First-principles data

With r2SCAN+rVV10, we obtain for Cs7RbTe2S10 (P1) a total magnetic moment per atom of 0.00 μB/atom. Calculations on CsCl-type ruthenium monosilicide (#221) with PBEsol with the coupling to phonons yield a Sommerfeld coefficient of 0.65 mJ/(mol K²). Calculations on Fe₂LaGe₂ (#139) with LDA yield a total magnetic moment per atom of 0.00 μB/atom. Calculations on GeICl₄ (#2) with optB86b-vdW yield a density ρ of 2.95 g cm⁻³. Calculations on AlI₂Br (#36) with r2SCAN+D4 yield a total magnetic moment per atom of 0.00 μB/atom. Calculations on SnNa₂SeCl₂ (#129) with r2SCAN+rVV10 yield a total magnetic moment per atom of 0.00 μB/atom. With r2SCAN, we obtain for InRh₂Sc (#123) an atomic volume of 16.3 Å³ per atom. Calculations on PbSiO3 (P2/c) with r2SCAN yield a hole effective mass in the heaviest direction of 12.58 m_e, an energy separation to the next band at the valence band maximum of 0.03 eV, a minimum energy separation to the next conduction band for states near the CBM of 0.00 eV, a smallest energy separation to the next band among states near the valence band maximum of 0.00 eV, an absolute CBM offset between spin channels of 0.00 eV and a magnitude of the exchange splitting of the valence band edge of 0.00 eV. With PBE, we obtain for In₅Th₃ (#63) a total magnetic moment per atom of 0.00 μB/atom. Calculations on MoTi₃Y₂O₁₂ (#14) with HSE06 yield a calculated energy band gap of 3.74 eV. With PBE, we obtain for NaNi2Ge2 (I4/mmm) a total magnetic moment per atom of 0.00 μB/atom. Calculations on HgHf₃B₄ (#187) with r2SCAN yield a density ρ of 12.69 g cm⁻³, an E_hull (compound itself excluded from the hull) of 4 meV atom⁻¹, an E_coh of 6.37 eV per atom and a DOS at the Fermi level of 0.18 per eV per atom. Calculations on SbIO₆ (#146) with r2SCAN+rVV10 yield a calculated energy band gap of 2.80 eV. With r2SCAN, we obtain for BeZrB (#194) an atomic volume of 11.7 Å³ per atom. With r2SCAN, we obtain for SnNiSe (#29) a calculated energy band gap of 0.00 eV. With r2SCAN, we obtain for niobium monohydride (#67) a formation energy of -0.21 eV per atom. With HSE06, we obtain for TaTlOI₄ (#12) a calculated energy band gap of 1.27 eV. Calculations on Sc₃N₂H₂ (#166) with PBE yield a density ρ of 3.78 g cm⁻³, an E_hull (compound itself excluded from the hull) of -4 meV atom⁻¹, an E_coh of 5.30 eV per atom and a DOS at the Fermi level of 0.25 per eV per atom. Calculations on ScAl (Cmcm) with r2SCAN yield an atomic volume of 20.1 Å³ per atom. With r2SCAN, we obtain for NaCu4P2 (P42/mnm) a formation energy of -0.24 eV per atom. With r2SCAN+rVV10, we obtain for Sn₃TeI₂Br₂ (#164) an atomic volume of 35.8 Å³ per atom. Calculations on CrP₂H (#166) with r2SCAN+rVV10 yield a total magnetic moment per atom of 0.00 μB/atom. With r2SCAN+rVV10, we obtain for CaBa₂I₃Cl₃ (#157) an atomic volume of 33.5 Å³ per atom. Calculations on TaO₄Cl (#6) with r2SCAN+rVV10 (remark: without LO-TO splitting) yield a highest optical phonon frequency at Γ of 942 cm⁻¹. With r2SCAN, we obtain for orthorhombic NaClO4 (Cmcm) a density ρ of 2.57 g cm⁻³, an E_hull (compound itself excluded from the hull) of 66 meV atom⁻¹ and an E_coh of 2.94 eV per atom. Experiment gives it a density of 2.5 g/cm³ (orthorhombic, single crystal) and a cohesive energy of 2.818 eV per atom. Calculations on GaBiO₃ (#173) with r2SCAN yield a formation energy of -1.57 eV per atom. Calculations on Ga2SeS (Pnma) with r2SCAN+D4 yield a total magnetic moment per atom of 0.00 μB/atom. With r2SCAN, from the optical spectrum, we obtain for alpha-thorium disilicide a ħω_p (Drude) of 5.85 eV. Calculations on Ti₃AlNaO₈ (#8) with r2SCAN yield a calculated energy band gap of 3.06 eV. Calculations on Cs₃Ge₃BrCl₈ (#8) with r2SCAN+rVV10 yield an atomic volume of 31.2 Å³ per atom. With the Bethe-Salpeter equation (on r2SCAN's bands, from G0W0's gap), we obtain for Sn₄O₉P₂ (#82) (gap: G0W0) a calculated lowest dipole-allowed excitonic transition energy (using the G_0W_0 gap) of 3.82 eV. With PBEsol, we obtain for ScMgP8 (C2) a formation energy of -0.38 eV per atom.